{"compound": "wurtzite aluminium nitride", "space_group": "No. 186", "system": "silver-on-aluminum substitution, net charge -2 per defect, number density 1 x 10^20/cm^3, scattering by free charge carriers excluded", "method": "PBEsol (partly with r2SCAN force constants) + T-matrix and Boltzmann transport", "remark": "the same calculation in r2SCAN missed its lab check on dopants that give free carriers; the defect's scattering is probably a little low; from a small supercell, whose images affect the defect strongly", "mean phonon-defect scattering rate at 2 THz (force-constant perturbation only) [ns⁻¹]": 0.64, "mean phonon-defect scattering rate at 3 THz (force-constant perturbation only) [ns⁻¹]": 4.7, "mean phonon-defect scattering rate at 4 THz (force-constant perturbation only) [ns⁻¹]": 100, "mean phonon-defect scattering rate at 6 THz (force-constant perturbation only) [ns⁻¹]": 100, "mean phonon-defect scattering rate at 8 THz (force-constant perturbation only) [ns⁻¹]": 140, "mean phonon-defect scattering rate at 12 THz (force-constant perturbation only) [ns⁻¹]": 130}
{"compound": "4H-carborundum", "system": "gadolinium-on-silicon substitution, 4H structure, k site of the Si sublattice, defect charge -1, 1e20 defects per cm³, phonon-carrier scattering excluded", "method": "HSE06 (partly with r2SCAN force constants) + T-matrix and Boltzmann transport", "remark": "the same calculation in r2SCAN missed its lab check on dopants that give free carriers; the defect's scattering is probably a little low; from a small supercell, whose images affect the defect strongly", "mean phonon-defect scattering rate at 2 THz (force-constant perturbation only) [ns⁻¹]": 0.68, "mean phonon-defect scattering rate at 3 THz (force-constant perturbation only) [ns⁻¹]": 4.4, "mean phonon-defect scattering rate at 4 THz (force-constant perturbation only) [ns⁻¹]": 26, "mean phonon-defect scattering rate at 6 THz (force-constant perturbation only) [ns⁻¹]": 350, "mean phonon-defect scattering rate at 8 THz (force-constant perturbation only) [ns⁻¹]": 120, "mean phonon-defect scattering rate at 12 THz (force-constant perturbation only) [ns⁻¹]": 55}
{"compound": "diamond cubic Si", "space_group": "Fd-3m", "system": "Cr on Si's site, neutral, 2 unpaired electrons, 1e20 defects/cm³", "method": "HSE06 (partly with r2SCAN force constants) + T-matrix and Boltzmann transport", "remark": "the same calculation in r2SCAN missed its lab check; leaves out scattering by the defect's spin or reorientation; from a small supercell, whose images affect the defect strongly", "mean phonon-defect scattering rate at 1 THz (force-constant perturbation only) [ns⁻¹]": 0.19, "mean phonon-defect scattering rate at 1.5 THz (force-constant perturbation only) [ns⁻¹]": 1.1, "mean phonon-defect scattering rate at 2 THz (force-constant perturbation only) [ns⁻¹]": 4.5, "mean phonon-defect scattering rate at 3 THz (force-constant perturbation only) [ns⁻¹]": 230, "mean phonon-defect scattering rate at 4 THz (force-constant perturbation only) [ns⁻¹]": 150, "mean phonon-defect scattering rate at 6 THz (force-constant perturbation only) [ns⁻¹]": 110}
{"compound": "rock-salt magnesium monoxide", "system": "phosphorus-on-oxygen substitution, charge state q = 0, spin S = 1/2, defect density 1×10²⁰ cm⁻³", "method": "PBEsol (partly with r2SCAN force constants) + T-matrix and Boltzmann transport", "remark": "the same calculation in r2SCAN missed its lab check; leaves out scattering by the defect's spin or reorientation; the change in the bonds probably reaches beyond the atoms calculated; sensitive to a small gap between the defect's levels", "mean phonon-defect scattering rate at 2 THz (force-constant perturbation only) [ns⁻¹]": 3.9, "mean phonon-defect scattering rate at 3 THz (force-constant perturbation only) [ns⁻¹]": 32, "mean phonon-defect scattering rate at 4 THz (force-constant perturbation only) [ns⁻¹]": 160, "mean phonon-defect scattering rate at 6 THz (force-constant perturbation only) [ns⁻¹]": 330, "mean phonon-defect scattering rate at 8 THz (force-constant perturbation only) [ns⁻¹]": 210, "mean phonon-defect scattering rate at 12 THz (force-constant perturbation only) [ns⁻¹]": 250}
{"compound": "IGZO", "space_group": "No. 160", "system": "niobium-on-zinc substitution, modeled as ordered, q = +3 defects at 1E20/cm³, no phonon scattering by electrons or holes", "method": "HSE06 (partly with r2SCAN force constants) + T-matrix and Boltzmann transport", "remark": "the same calculation in r2SCAN missed its lab check on dopants that give free carriers; the defect's scattering is probably a little low; the real, disordered material conducts heat much less well", "mean phonon-defect scattering rate at 0.5 THz (force-constant perturbation only) [ns⁻¹]": 0.11, "mean phonon-defect scattering rate at 1 THz (force-constant perturbation only) [ns⁻¹]": 2.1, "mean phonon-defect scattering rate at 1.5 THz (force-constant perturbation only) [ns⁻¹]": 19, "mean phonon-defect scattering rate at 2 THz (force-constant perturbation only) [ns⁻¹]": 190, "mean phonon-defect scattering rate at 3 THz (force-constant perturbation only) [ns⁻¹]": 80, "mean phonon-defect scattering rate at 4 THz (force-constant perturbation only) [ns⁻¹]": 86}
{"compound": "wurtzite zinc monoxide", "system": "gold-on-zinc substitution, defect charge -1, Au in a relaxed off-site position, scattering by free carriers excluded, 1e20 defects per cm³", "method": "HSE06 (partly with r2SCAN force constants) + T-matrix and Boltzmann transport", "remark": "the same calculation in r2SCAN missed its lab check on dopants that give free carriers; the defect's scattering is probably a little low; the longest shear waves are probably too slow", "mean phonon-defect scattering rate at 0.5 THz (force-constant perturbation only) [ns⁻¹]": 0.042, "mean phonon-defect scattering rate at 1 THz (force-constant perturbation only) [ns⁻¹]": 0.60}
{"compound": "zinc-blende boron monophosphide", "space_group": "No. 216", "system": "chlorine-on-phosphorus substitution, net charge +2 per defect, number density 1 x 10^20/cm^3, scattering by free charge carriers excluded", "method": "HSE06 (partly with r2SCAN force constants) + T-matrix and Boltzmann transport", "remark": "the same calculation in r2SCAN missed its lab check on dopants that give free carriers; from a small supercell, whose images affect the defect strongly", "mean phonon-defect scattering rate at 1.5 THz (force-constant perturbation only) [ns⁻¹]": 0.32, "mean phonon-defect scattering rate at 2 THz (force-constant perturbation only) [ns⁻¹]": 1.2, "mean phonon-defect scattering rate at 3 THz (force-constant perturbation only) [ns⁻¹]": 10, "mean phonon-defect scattering rate at 4 THz (force-constant perturbation only) [ns⁻¹]": 190, "mean phonon-defect scattering rate at 6 THz (force-constant perturbation only) [ns⁻¹]": 45, "mean phonon-defect scattering rate at 8 THz (force-constant perturbation only) [ns⁻¹]": 80}
{"compound": "zinc-blende boron nitride", "system": "zinc at an interstitial site, net charge +2 per defect, number density 1 x 10^20/cm^3, scattering by free charge carriers excluded", "method": "HSE06 (partly with r2SCAN force constants) + T-matrix and Boltzmann transport", "remark": "the same calculation in r2SCAN missed its lab check on dopants that give free carriers; the defect's scattering is probably a little low; from a small supercell, whose images affect the defect strongly", "mean phonon-defect scattering rate at 3 THz (force-constant perturbation only) [ns⁻¹]": 0.26, "mean phonon-defect scattering rate at 4 THz (force-constant perturbation only) [ns⁻¹]": 0.83, "mean phonon-defect scattering rate at 6 THz (force-constant perturbation only) [ns⁻¹]": 4.5, "mean phonon-defect scattering rate at 8 THz (force-constant perturbation only) [ns⁻¹]": 17, "mean phonon-defect scattering rate at 12 THz (force-constant perturbation only) [ns⁻¹]": 140, "mean phonon-defect scattering rate at 16 THz (force-constant perturbation only) [ns⁻¹]": 200}
{"compound": "beta-Si3N4", "space_group": "P63/m", "system": "C on N's site, 2c (on the threefold axis) N site, neutral, 1 unpaired electron, 1e20 defects/cm³", "method": "HSE06 (partly with r2SCAN force constants) + T-matrix and Boltzmann transport", "remark": "the same calculation in r2SCAN missed its lab check; leaves out scattering by the defect's spin or reorientation; this method makes the pure crystal's conductivity far too high", "mean phonon-defect scattering rate at 2 THz (force-constant perturbation only) [ns⁻¹]": 0.10, "mean phonon-defect scattering rate at 3 THz (force-constant perturbation only) [ns⁻¹]": 1.1, "mean phonon-defect scattering rate at 4 THz (force-constant perturbation only) [ns⁻¹]": 1.8, "mean phonon-defect scattering rate at 6 THz (force-constant perturbation only) [ns⁻¹]": 24, "mean phonon-defect scattering rate at 8 THz (force-constant perturbation only) [ns⁻¹]": 32, "mean phonon-defect scattering rate at 12 THz (force-constant perturbation only) [ns⁻¹]": 19}
{"compound": "zinc-blende indium monophosphide", "system": "chlorine-on-phosphorus substitution, net charge +2 per defect, number density 1 x 10^20/cm^3, scattering by free charge carriers excluded", "method": "PBEsol (partly with r2SCAN force constants) + T-matrix and Boltzmann transport", "remark": "the same calculation in r2SCAN missed its lab check on dopants that give free carriers; the defect's scattering is probably a little low", "mean phonon-defect scattering rate at 0.5 THz (force-constant perturbation only) [ns⁻¹]": 0.11, "mean phonon-defect scattering rate at 1 THz (force-constant perturbation only) [ns⁻¹]": 3.6, "mean phonon-defect scattering rate at 1.5 THz (force-constant perturbation only) [ns⁻¹]": 47, "mean phonon-defect scattering rate at 2 THz (force-constant perturbation only) [ns⁻¹]": 49, "mean phonon-defect scattering rate at 3 THz (force-constant perturbation only) [ns⁻¹]": 140}
{"compound": "monoclinic hafnium(IV) oxide", "space_group": "No. 14", "system": "fluorine-on-oxygen substitution, O_3c site, defect charge +1, N_def = 1×10²⁰ cm⁻³, scattering by carriers omitted", "method": "HSE06 (partly with r2SCAN force constants) + T-matrix and Boltzmann transport", "remark": "the same calculation in r2SCAN missed its lab check on dopants that give free carriers; the defect's scattering is probably a little low; the host's anharmonic force constants fit less well than usual", "mean phonon-defect scattering rate at 1.5 THz (force-constant perturbation only) [ns⁻¹]": 0.37, "mean phonon-defect scattering rate at 2 THz (force-constant perturbation only) [ns⁻¹]": 1.3, "mean phonon-defect scattering rate at 3 THz (force-constant perturbation only) [ns⁻¹]": 7.8, "mean phonon-defect scattering rate at 4 THz (force-constant perturbation only) [ns⁻¹]": 19, "mean phonon-defect scattering rate at 6 THz (force-constant perturbation only) [ns⁻¹]": 30, "mean phonon-defect scattering rate at 8 THz (force-constant perturbation only) [ns⁻¹]": 47}
{"compound": "zinc-blende boron monoarsenide", "system": "iron-on-boron substitution, charge state q = 0, spin S = 1/2, defect density 1×10²⁰ cm⁻³", "method": "PBEsol (partly with r2SCAN force constants) + T-matrix and Boltzmann transport", "remark": "the same calculation in r2SCAN missed its lab check; leaves out scattering by the defect's spin or reorientation; rough, as its spin state depends on the k-points", "mean phonon-defect scattering rate at 1.5 THz (force-constant perturbation only) [ns⁻¹]": 110, "mean phonon-defect scattering rate at 2 THz (force-constant perturbation only) [ns⁻¹]": 550, "mean phonon-defect scattering rate at 3 THz (force-constant perturbation only) [ns⁻¹]": 67, "mean phonon-defect scattering rate at 4 THz (force-constant perturbation only) [ns⁻¹]": 98, "mean phonon-defect scattering rate at 6 THz (force-constant perturbation only) [ns⁻¹]": 67, "mean phonon-defect scattering rate at 8 THz (force-constant perturbation only) [ns⁻¹]": 50}
{"compound": "diamond (carbon)", "system": "substitutional gallium atom, net charge -1 per defect, number density 1 x 10^20/cm^3, scattering by free charge carriers excluded", "method": "PBEsol (partly with r2SCAN force constants) + T-matrix and Boltzmann transport", "remark": "the same calculation in r2SCAN missed its lab check on dopants that give free carriers", "mean phonon-defect scattering rate at 4 THz (force-constant perturbation only) [ns⁻¹]": 0.10, "mean phonon-defect scattering rate at 6 THz (force-constant perturbation only) [ns⁻¹]": 0.53, "mean phonon-defect scattering rate at 8 THz (force-constant perturbation only) [ns⁻¹]": 1.9, "mean phonon-defect scattering rate at 12 THz (force-constant perturbation only) [ns⁻¹]": 16, "mean phonon-defect scattering rate at 16 THz (force-constant perturbation only) [ns⁻¹]": 120, "mean phonon-defect scattering rate at 24 THz (force-constant perturbation only) [ns⁻¹]": 71}
{"compound": "alpha-aluminum(III) oxide", "space_group": "No. 167", "system": "germanium-on-aluminum substitution, net charge +1 per defect, number density 1 x 10^20/cm^3, scattering by free charge carriers excluded", "method": "PBEsol (partly with r2SCAN force constants) + T-matrix and Boltzmann transport", "remark": "the same calculation in r2SCAN missed its lab check on dopants that give free carriers; the defect's scattering is probably a little low", "mean phonon-defect scattering rate at 2 THz (force-constant perturbation only) [ns⁻¹]": 0.015, "mean phonon-defect scattering rate at 3 THz (force-constant perturbation only) [ns⁻¹]": 0.096, "mean phonon-defect scattering rate at 4 THz (force-constant perturbation only) [ns⁻¹]": 0.40, "mean phonon-defect scattering rate at 6 THz (force-constant perturbation only) [ns⁻¹]": 3.6, "mean phonon-defect scattering rate at 8 THz (force-constant perturbation only) [ns⁻¹]": 14, "mean phonon-defect scattering rate at 12 THz (force-constant perturbation only) [ns⁻¹]": 47}
{"compound": "cubic gallium monoarsenide", "system": "germanium-on-gallium substitution, net charge +1 per defect, number density 1 x 10^20/cm^3, scattering by free charge carriers excluded", "method": "PBEsol (partly with r2SCAN force constants) + T-matrix and Boltzmann transport", "remark": "the same calculation in r2SCAN missed its lab check on dopants that give free carriers; the defect's scattering is probably a little low", "mean phonon-defect scattering rate at 0.5 THz (force-constant perturbation only) [ns⁻¹]": 0.0013, "mean phonon-defect scattering rate at 1 THz (force-constant perturbation only) [ns⁻¹]": 0.024, "mean phonon-defect scattering rate at 1.5 THz (force-constant perturbation only) [ns⁻¹]": 0.41, "mean phonon-defect scattering rate at 2 THz (force-constant perturbation only) [ns⁻¹]": 5.7, "mean phonon-defect scattering rate at 3 THz (force-constant perturbation only) [ns⁻¹]": 12, "mean phonon-defect scattering rate at 4 THz (force-constant perturbation only) [ns⁻¹]": 0.81}
{"compound": "zinc-blende GeSi", "system": "phosphorus-on-germanium substitution, modeled as ordered, q = +1 defects at 1E20/cm³, no phonon scattering by electrons or holes", "method": "HSE06 (partly with r2SCAN force constants) + T-matrix and Boltzmann transport", "remark": "the same calculation in r2SCAN missed its lab check on dopants that give free carriers; the real, disordered material conducts heat much less well", "mean phonon-defect scattering rate at 0.5 THz (force-constant perturbation only) [ns⁻¹]": 0.00035, "mean phonon-defect scattering rate at 1 THz (force-constant perturbation only) [ns⁻¹]": 0.0054, "mean phonon-defect scattering rate at 1.5 THz (force-constant perturbation only) [ns⁻¹]": 0.030, "mean phonon-defect scattering rate at 2 THz (force-constant perturbation only) [ns⁻¹]": 0.15, "mean phonon-defect scattering rate at 3 THz (force-constant perturbation only) [ns⁻¹]": 6.0, "mean phonon-defect scattering rate at 4 THz (force-constant perturbation only) [ns⁻¹]": 11}
{"compound": "zinc-blende aluminium arsenide", "system": "selenium-on-arsenic substitution, net charge +1 per defect, number density 1 x 10^20/cm^3, scattering by free charge carriers excluded", "method": "HSE06 (partly with r2SCAN force constants) + T-matrix and Boltzmann transport", "remark": "the same calculation in r2SCAN missed its lab check on dopants that give free carriers; the defect's scattering is probably a little low; the change in the bonds probably reaches beyond the atoms calculated", "mean phonon-defect scattering rate at 0.5 THz (force-constant perturbation only) [ns⁻¹]": 0.00055, "mean phonon-defect scattering rate at 1 THz (force-constant perturbation only) [ns⁻¹]": 0.010, "mean phonon-defect scattering rate at 1.5 THz (force-constant perturbation only) [ns⁻¹]": 0.070, "mean phonon-defect scattering rate at 2 THz (force-constant perturbation only) [ns⁻¹]": 0.44, "mean phonon-defect scattering rate at 3 THz (force-constant perturbation only) [ns⁻¹]": 4.9, "mean phonon-defect scattering rate at 4 THz (force-constant perturbation only) [ns⁻¹]": 2.8}
{"compound": "diamond-cubic Ge", "space_group": "Fd-3m", "system": "interstitial H, charge +1, no free-carrier scattering, 1e20 defects/cm³", "method": "HSE06 (partly with r2SCAN force constants) + T-matrix and Boltzmann transport", "remark": "the same calculation in r2SCAN missed its lab check on dopants that give free carriers; rough, as an atom is too loosely held to be harmonic", "mean phonon-defect scattering rate at 0.5 THz (force-constant perturbation only) [ns⁻¹]": 0.0032, "mean phonon-defect scattering rate at 1 THz (force-constant perturbation only) [ns⁻¹]": 0.054, "mean phonon-defect scattering rate at 1.5 THz (force-constant perturbation only) [ns⁻¹]": 0.71, "mean phonon-defect scattering rate at 2 THz (force-constant perturbation only) [ns⁻¹]": 39, "mean phonon-defect scattering rate at 3 THz (force-constant perturbation only) [ns⁻¹]": 13, "mean phonon-defect scattering rate at 4 THz (force-constant perturbation only) [ns⁻¹]": 4.4}
{"compound": "beta-gallium sesquioxide", "space_group": "No. 12", "system": "magnesium-on-gallium substitution, octahedral Ga site, -1 charge state, free-carrier scattering neglected, defect concentration 1×10²⁰ cm⁻³", "method": "r2SCAN + T-matrix and Boltzmann transport", "remark": "this method missed its lab check on dopants that give free carriers; the defect's scattering is probably a little low; the longest shear waves are probably too slow", "mean phonon-defect scattering rate at 1 THz (force-constant perturbation only) [ns⁻¹]": 0.027}
{"compound": "wurtzite gallium mononitride", "system": "potassium-on-gallium substitution, net charge -2 per defect, number density 1 x 10^20/cm^3, scattering by free charge carriers excluded", "method": "r2SCAN + T-matrix and Boltzmann transport", "remark": "this method missed its lab check on dopants that give free carriers; the defect's scattering is probably a little low", "mean phonon-defect scattering rate at 1 THz (force-constant perturbation only) [ns⁻¹]": 0.35, "mean phonon-defect scattering rate at 1.5 THz (force-constant perturbation only) [ns⁻¹]": 2.3, "mean phonon-defect scattering rate at 2 THz (force-constant perturbation only) [ns⁻¹]": 17, "mean phonon-defect scattering rate at 3 THz (force-constant perturbation only) [ns⁻¹]": 150, "mean phonon-defect scattering rate at 4 THz (force-constant perturbation only) [ns⁻¹]": 79, "mean phonon-defect scattering rate at 6 THz (force-constant perturbation only) [ns⁻¹]": 73}
{"compound": "zinc-blende GaP", "space_group": "F-43m", "system": "interstitial Mg, charge +2, no free-carrier scattering, 1e20 defects/cm³", "method": "HSE06 (partly with r2SCAN force constants) + T-matrix and Boltzmann transport", "remark": "the same calculation in r2SCAN missed its lab check on dopants that give free carriers; the defect's scattering is probably a little low", "mean phonon-defect scattering rate at 0.5 THz (force-constant perturbation only) [ns⁻¹]": 0.0022, "mean phonon-defect scattering rate at 1 THz (force-constant perturbation only) [ns⁻¹]": 0.049, "mean phonon-defect scattering rate at 1.5 THz (force-constant perturbation only) [ns⁻¹]": 0.41, "mean phonon-defect scattering rate at 2 THz (force-constant perturbation only) [ns⁻¹]": 2.5, "mean phonon-defect scattering rate at 3 THz (force-constant perturbation only) [ns⁻¹]": 57}
{"compound": "zinc-blende indium monoarsenide", "system": "boron-on-indium substitution, charge q = 0, n_def = 1×10²⁰ cm⁻³", "method": "r2SCAN + T-matrix and Boltzmann transport", "remark": "this method missed its lab check; the host's gap nearly or wholly closes in this functional", "mean phonon-defect scattering rate at 0.5 THz (force-constant perturbation only) [ns⁻¹]": 0.072, "mean phonon-defect scattering rate at 1 THz (force-constant perturbation only) [ns⁻¹]": 2.6, "mean phonon-defect scattering rate at 1.5 THz (force-constant perturbation only) [ns⁻¹]": 32, "mean phonon-defect scattering rate at 2 THz (force-constant perturbation only) [ns⁻¹]": 73}